TiNbGa2 (#47), -2.25% biaxial strain in the (001) plane, other dimensions held by GGA-PBE => near-Fermi-level density of states (DOS, window half-width ≈ 0.2 eV) 0.490 states/eV per atom, average Fermi velocity 4.829 10⁵ m/s, strain energy Es 16.49 meV atom⁻¹, avg. in-plane stress (+ = tension) -7.737 GPa
ordered Hf0.75Ti0.25N (#221), -1.5% biaxial strain in the (001) plane by GGA-PBEsol => near-Fermi-level density of states (DOS, window half-width ≈ 0.2 eV) 0.365 states/eV per atom
cubic double perovskite strontium chromium rhenium oxide, +2.4% biaxial strain in the (110) plane by GGA-PBEsol (remark: doubtful) => near-Fermi-level density of states (DOS, window half-width ≈ 0.2 eV) 0.558 states/eV per atom, strain energy Es 12.20 meV atom⁻¹, avg. in-plane stress (+ = tension) 7.290 GPa
LaIr2 (Fd-3m) by SCAN (remark: doubtful) => near-Fermi-level density of states (DOS, window half-width ≈ 0.2 eV) 0.591 states/eV per atom
WSiC2 (#186), +3% biaxial strain in the (0001) plane, other dimensions held by DFT-LDA => near-Fermi-level density of states (DOS, window half-width ≈ 0.2 eV) 0.486 states/eV per atom
TaCuAl2 (#139), +3.38% shear strain between [100] and [001] by GGA-PBE => near-Fermi-level density of states (DOS, window half-width ≈ 0.2 eV) 1.115 states/eV per atom, average Fermi velocity 2.715 10⁵ m/s, strain energy Es 3.762 meV atom⁻¹, shear stress τ 2.255 GPa
NbPtSi2 (#47) by GGA-PBEsol => near-Fermi-level density of states (DOS, window half-width ≈ 0.2 eV) 0.568 states/eV per atom, average Fermi velocity 4.962 10⁵ m/s
Ba2NbZrO6 (#123) by GGA-PBE => near-Fermi-level density of states (DOS, window half-width ≈ 0.2 eV) 0.236 states/eV per atom